r²SCAN gives Er2RhSi3 (Fddd, orthorhombic) a calculated density of 7.71 g/cc, a ΔE vs. competing phases of 12 meV/atom and a Fermi-level density of states of 0.24 per eV per atom.

r²SCAN gives HfNb8WC8H2 (Cm, monoclinic) a calculated density of 9.00 g/cc, a ΔE vs. competing phases of 63 meV/atom, a cohesive energy per atom of 7.16 eV per atom and a Fermi-level density of states of 0.31 per eV per atom.

r²SCAN gives Li3Ta8Ir8Al3Sn3Ge2 (R3m, rhombohedral) a calculated density of 13.00 g/cc, a ΔE vs. competing phases of 15 meV/atom and a cohesive energy per atom of 6.37 eV per atom.

When As4O6 (arsenolite, Fd-3m) is measured, the cohesive energy is 4.1007 eV per atom (0 K). When As4O6 (phase not stated) is measured, the density is 3.865 g/cm³ (289 K, specific gravity 60/60 F). r2SCAN+rVV10 predicts that As4O6 (Cmcm, orthorhombic) has a calculated density of 3.11 g/cc, a ΔE vs. competing phases of 34 meV/atom and a cohesive energy per atom of 4.20 eV per atom.